GaAl5 (space group P-6m2), (11-20) surface, 7.1 Å film by HSE06 => calculated band gap 0.00 eV
MgGa2Se2Te2 (space group P1, no. 1) by HSE12s => calculated band gap 2.45 eV
ordered Sr0.5Ca2.5Zn2 (space group P4/mmm, no. 123), (110) surface plane, 10.4 Å slab by HSE06 => calculated band gap 0.00 eV
Zr2TaSi2 (space group P4/mbm, no. 127) by vdW-DF-C09 => calculated band gap 0.00 eV